{"compound": "hydroxylated monoclinic ZrO2(001), with 7.5 bridging OH per nm²", "system": "band of the bend of OH bonded to two Zr (mixed with the antisymmetric Zr-O stretch of OH bonded to two Zr; the 3rd highest in wavenumber of 4 such; 4 modes per cell), 1.1 nm² cell", "method": "DFT-PBEsol", "remark": "not checked against measurements; less sure, as it couples to atoms that were held", "integrated IR absorption intensity per cell, polarised along the surface normal [km/mol]": 24}